adsorption of TiCl4 on GaAs(100)-(2×2) with As–As dimers, each bonded to one H, intact molecule, surface coverage 0.78 nm^-2 by r2SCAN+rVV10 (remark: not checked against measurements) → E_slab+ads − E_slab − E_ads,free -0.73 eV
α-quartz silica, substitutional boron on the silicon site complexed with substitutional nitrogen on the oxygen site (BSi–NO), charge +1, spin 1/2, about C1 symmetry, nucleus: B with 2 O at 1.32 to 1.33 Å and 1 N at 1.54 Å, part of the defect, 1.54 Å from the atom with the most spin by HSE06 (remark: in a test radical the isotropic part was over 25% off the all-electron value) → A(¹¹B) principal value (smallest in magnitude) -15.5 MHz, intermediate-magnitude principal value of the ¹¹B hyperfine tensor -22.8 MHz, largest-magnitude principal value of A(¹¹B) -24.8 MHz, core polarisation term of the ¹¹B isotropic HFCC 1.29 MHz
InGaZnO4 (amorphous, quench rate = 270 K/ps), O atom (bonded to 2 In and 1 Zn; 3.75 Å from the defect) at interstitial H (charge -1; as a hydroxyl; nearest metals In at 2.6 Å, In at 2.7 Å, Ga at 2.8 Å, In at 2.8 Å and In at 3.0 Å) by r2SCAN (remark: not checked against measurements; a learned potential made the glass; metals trap two of the electrons, and in HSE06 such forms are almost never as stable as charge +1; includes a lasting rearrangement of the glass; without the cell's charged background, about 0.2 eV higher per unit of positive charge; with the core hole its sign may differ) → ΔE_B(O 1s, initial state) with respect to the pristine-film O average -0.98 eV, initial-state O 1s core-level shift (CLS) from the same atom's binding energy in the pristine structure -0.31 eV
2H-molybdenum ditelluride [#194], substitutional arsenic on the tellurium site (AsTe) by r2SCAN+rVV10 → nearest-neighbour distance d_NN of As (neighbour: Mo), charge 0 2.52 Å, distance of the As atom from the lattice site, charge 0 0.13 Å
aqueous cleavage of the Si-O bond of Si(CH2Cl)(OH)2-OSiH3 (a cluster model of a low-k film or a silane's monolayer) by water (helped by H3PO4), with 3 extra explicit water molecules and 1 M etchant, via an associative route by r2SCAN-D4/SMD//B3LYP-D4 (remark: this method missed its lab check; the change with temperature is unreliable) → per-bond log10 TST rate (rate in s⁻¹) for 1 M etchant at T = 80 °C -0.3, per-bond log10 TST rate (rate in s⁻¹) for 1 M etchant at T = 160 °C -0.1
gaseous VEtCl3⁻, anion of: trichloro(ethyl)vanadium by ωB97M-V//ωB97X-D3(BJ) → spin multiplicity of the ground state 3
a-C:H (36 at.% H, C96H54), one triplet O2 molecule, lowest-energy solute site in one amorphous cell, centred 2.88 Å from the nearest atom of the solute-free host, minimum solute–host separation r(O–H) = 2.67 Å by rev-vdW-DF2 on r2SCAN+rVV10 geometries (remark: not checked against measurements; the glass is a bond-switching model; the search can miss sites where the gas takes an electron or reacts; another electronic state may be lower) → gas insertion energy E_ins (w.r.t. the free gas, negative for binding) -0.39 eV
gas-phase ion-pair formation e⁻ + Hf(NMe2)2(OH) → Hf(NMe2)2⁺ + OH⁻ + e⁻ by r2SCAN-D4//ωB97X-D3(BJ) (remark: not checked against measurements) → thermochemical threshold at 0 K 9.55 eV